Calculated properties

compound  symmetry  theory  small-sphere absorption in water over the 400–700 nm range [μm²/μm³]  small-sphere absorption in water over the 700–1350 nm range [μm²/μm³]
tetragonal SrAu2GaGe  P4/nmm  DFT (r2SCAN)  23  6.6
BaVP  P4/nmm  r²SCAN+rVV10  20  8.3
cubic LaCu12Be  Fm-3c  DFT (r2SCAN)  19  3.0
monoclinic Y3PdTe2  C2/m  r²SCAN+rVV10  13  15